Computed values

| Compound | Symmetry | Method | Result |
|---|---|---|---|
| Mg-Rh-Zn-In compound Mg3Rh2ZnIn3 | P-62m | r²SCAN | C11 152 GPa; C12 69.7 GPa; C13 59.0 GPa; C33 98.9 GPa; C44 30.1 GPa |
| Na3ReCl7 (sodium rhenium chloride) | Cm | r2SCAN+rVV10 shifted to the HSE06 gap | RI (long-wavelength limit) 1.72; high-frequency dielectric constant 2.94; real part of the complex refractive index at 589 nm 1.76; optical birefringence (λ → ∞) 0.012; optical birefringence at 589 nm 0.016; Abbe value 20 |
| La-Mg-Co compound LaMgCo | P-1 | r²SCAN | nearest-neighbour La–Co distance 2.45 angstrom; nearest-neighbour Mg–Co distance 2.70 angstrom |
| Ag2BaGeS4 | I-42m | r²SCAN | EFG Vzz (Ag) 11.4 ×10²¹ V/m²; quadrupole asymmetry parameter for silver 0.00; EFG Vzz (Ba) -1.84 ×10²¹ V/m²; quadrupole asymmetry parameter for barium 0.00; size of the Ba NMR quadrupolar coupling CQ 10.5 MHz; highest pure quadrupole resonance frequency of barium 5.25 MHz |
| CuAuCl4 (copper gold chloride) | C2/c | r2SCAN+rVV10 | nearest-neighbour Cu–Cl distance 2.26 angstrom; nearest-neighbour Au–Cl distance 2.33 angstrom |
| AtBr4Na5 | C2/m | r2SCAN+rVV10 shifted to the HSE06 gap | RI (long-wavelength limit) 1.77; high-frequency dielectric constant 3.12; real part of the complex refractive index at 589 nm 1.80; optical birefringence (λ → ∞) 0.006; optical birefringence at 589 nm 0.008; Abbe value 28 |
| Rb2MgU2Se6 (rubidium magnesium uranium selenide) | C2/m | r2SCAN+rVV10 | DOS(EF) 0.24 per eV per atom |
| Ag2MnS4Sb | Pmn2_1 | r²SCAN | EFG Vzz (Ag) 4.09 ×10²¹ V/m²; quadrupole asymmetry parameter for silver 0.07; EFG Vzz (Mn) 1.05 ×10²¹ V/m²; quadrupole asymmetry parameter for manganese 0.92; size of the Mn NMR quadrupolar coupling CQ 8.35 MHz; highest pure quadrupole resonance frequency of manganese 2.24 MHz |
| KPdF4 (potassium palladium fluoride) | Cmcm | HSE06 | highest Pd on-site moment magnitude within atom-centered spheres 0.55 μB |
| RbCaCuH4 (rubidium calcium copper hydride) | P2_1/m | r²SCAN | bulk modulus K 24 GPa |
| Ni4Ir2GaSi (nickel iridium gallium silicide) | P-4m2 | r²SCAN | EFG Vzz (Ga) -1.73 ×10²¹ V/m²; quadrupole asymmetry parameter for gallium 0.00; size of the Ga NMR quadrupolar coupling CQ 7.14 MHz; highest pure quadrupole resonance frequency of gallium 3.57 MHz; EFG Vzz (Si) -0.67 ×10²¹ V/m²; quadrupole asymmetry parameter for silicon 0.00 |
| diamminemagnesium chloride (Mg(NH3)2Cl2) | Imma | HSE06 | theoretical Eg^dir 6.41 eV; theoretical SOC-corrected band gap 6.40 eV |
| CrO8P2 | C2/c | r²SCAN | effective mass of electrons 4.30 m_0 |
| Cu2MoSe4 (copper molybdenum selenide) | P-42m | r2SCAN+rVV10 shifted to the HSE06 gap | RI (long-wavelength limit) 2.91; high-frequency dielectric constant 8.47; real part of the complex refractive index at 589 nm 3.65; optical birefringence (λ → ∞) 0.249; optical birefringence at 589 nm 0.416; photon energy at which the direct absorption coefficient reaches 1 μm⁻¹ 1.95 eV |
| Nb-Co-Ga compound NbCoGa | P6_3/mmc | r²SCAN | ratio of absorption cross-section to particle volume for a small sphere suspended in water at wavelengths of 400 to 700 nm 13 μm²/μm³; ratio of absorption cross-section to particle volume for a small sphere suspended in water at wavelengths of 700 to 1350 nm 3.9 μm²/μm³ |
| YInTe3 (yttrium indium telluride) | Ama2 | r2SCAN+rVV10 shifted to the HSE06 gap | index of refraction for a-polarized light (589 nm) 3.34; refractive index n along [010] at λ = 589 nm 3.08; real part of the refractive index for E ∥ c at 589 nm 3.82 |